First-principles data

Co3Mn5O9 (space group P21) by r²SCAN+U → net magnetization 0.4 μB per atom
KSn3OsF3 (space group Pm-3m) by r²SCAN+rVV10 → net magnetization 0.0 μB per atom
KNbO2F2 (space group Ama2) by DFT-r2SCAN → net magnetization 0.0 μB per atom
Pb2Hf7O16 (space group R-3) by DFT-r2SCAN → net magnetization 0.0 μB per atom
La2BiV2O8(PO4) (space group C2/c) by DFT-r2SCAN → net magnetization 0.0 μB per atom
CuHgInTe3 (space group P2221) by DFT-HSE06 → net magnetization 0.0 μB per atom
MgH2 (space group Cmce) by rev-vdW-DF2 → net magnetization 0.0 μB per atom
ScAlO3 (space group Pnma) by DFT-r2SCAN → net magnetization 0.0 μB per atom